Simulation summary

gaseous SiCl3(OAc), name: (acetato)trichlorosilane | ωB97X-D3(BJ) | ZPE 1.587 eV
gaseous OsO2⁻, doublet, anion of: osmium dioxide | ωB97X-D3(BJ) | ZPE 0.132 eV
gaseous Ir(dmae)⁺, doublet, cation of: (2-dimethylaminoethoxo)iridium | ωB97X-D3(BJ) | ZPE 4.021 eV
gaseous HOF⁺, doublet, cation of: hypofluorous acid | ωB97X-D3(BJ) | ZPE 0.370 eV
gaseous SbO2⁻, singlet, anion of: antimony dioxide | ωB97X-D3(BJ) | ZPE 0.119 eV
gaseous TiF4(py), name: tetrafluoro(pyridine)titanium | ωB97X-D3(BJ) | ZPE 2.768 eV
gaseous CFBr2I⁻, doublet, anion of: dibromofluoroiodomethane | ωB97X-D3(BJ) | ZPE 0.201 eV | lowest normal-mode frequency (harmonic) 48 cm-1 | highest harmonic vibrational frequency 1050 cm-1
gaseous GeF4(NHMe2)⁺, doublet, in loosely held pieces, cation of: (dimethylamine)tetrafluorogermanium | ωB97X-D3(BJ) | ZPE 2.758 eV
gaseous OsH, name: osmium monohydride | ωB97X-D3(BJ) | ZPE 0.139 eV | vibrational frequency (harmonic) 2245 cm-1
gaseous ZnH(NHtBu), name: (tert-butylamido)hydridozinc | ωB97X-D3(BJ) | ZPE 3.933 eV
gaseous Zn(acac)⁻, singlet, anion of: (acetylacetonato)zinc | ωB97X-D3(BJ) | ZPE 3.014 eV
gaseous HfBr⁺, singlet, cation of: hafnium monobromide | ωB97X-D3(BJ) | ZPE 0.020 eV | vibrational frequency (harmonic) 323 cm-1
gaseous CrO2(NH2)2⁺, doublet, cation of: diamidodioxochromium | ωB97X-D3(BJ) | ZPE 1.574 eV
gaseous SbH2(OMe)⁻, doublet, anion of: dihydrido(methoxo)antimony | ωB97X-D3(BJ) | ZPE 1.429 eV | lowest normal-mode frequency (harmonic) 159 cm-1 | highest harmonic vibrational frequency 2944 cm-1
gaseous AlMe2(SH)⁺, doublet, cation of: dimethyl(sulfanyl)aluminium | ωB97X-D3(BJ) | ZPE 2.180 eV
gaseous Bi(OMe)3, name: trimethoxobismuth | ωB97X-D3(BJ) | ZPE 3.414 eV
gaseous SiCpCl3⁻, doublet, anion of: trichloro(cyclopentadienyl)silane | ωB97X-D3(BJ) | ZPE 2.395 eV
gaseous VI4⁻, triplet, anion of: vanadium tetraiodide | ωB97X-D3(BJ) | ZPE 0.080 eV | lowest normal-mode frequency (harmonic) 39 cm-1 | highest harmonic vibrational frequency 300 cm-1
gaseous GeCl2(CO), name: carbonyldichlorogermanium | ωB97X-D3(BJ) | ZPE 0.238 eV | lowest normal-mode frequency (harmonic) 50 cm-1 | highest harmonic vibrational frequency 2278 cm-1
gaseous GeCl3(NiPr2)⁻, doublet, anion of: trichloro(diisopropylamino)germane | ωB97X-D3(BJ) | ZPE 5.421 eV
gaseous IrHF2⁻, doublet, anion of: difluorohydridoiridium | ωB97X-D3(BJ) | ZPE 0.263 eV
gaseous Br2⁺, doublet, cation of: bromine | ωB97X-D3(BJ) | ZPE 0.025 eV | vibrational frequency (harmonic) 404 cm-1
gaseous PbMe⁺, singlet, cation of: methyllead | ωB97X-D3(BJ) | ZPE 0.936 eV | lowest normal-mode frequency (harmonic) 515 cm-1 | highest harmonic vibrational frequency 3144 cm-1
gaseous Fe(CO)4(NH3), name: amminetetracarbonyliron | ωB97X-D3(BJ) | ZPE 1.999 eV
gaseous InS⁻, singlet, anion of: indium monosulfide | ωB97X-D3(BJ) | ZPE 0.026 eV | vibrational frequency (harmonic) 420 cm-1
gaseous MoCl(NH2), name: amidochloromolybdenum | ωB97X-D3(BJ) | ZPE 0.707 eV | lowest normal-mode frequency (harmonic) 93 cm-1 | highest harmonic vibrational frequency 3620 cm-1
gaseous Mo(SiH3)F5, name: pentafluoro(silyl)molybdenum | ωB97X-D3(BJ) | ZPE 1.032 eV
gaseous Sn(iPr)⁺, singlet, cation of: isopropyltin | ωB97X-D3(BJ) | ZPE 2.501 eV
gaseous InMe2(AsH3)⁻, singlet, anion of: (arsine)dimethylindium | ωB97X-D3(BJ) | ZPE 2.482 eV
gaseous SnCl4(NHMe2), name: tetrachloro(dimethylamine)tin | ωB97X-D3(BJ) | ZPE 2.776 eV
gaseous SnCl(OH)⁺, doublet, cation of: chloro(hydroxo)tin | ωB97X-D3(BJ) | ZPE 0.378 eV
gaseous ZnH(NHtBu)⁺, doublet, cation of: (tert-butylamido)hydridozinc | ωB97X-D3(BJ) | ZPE 3.912 eV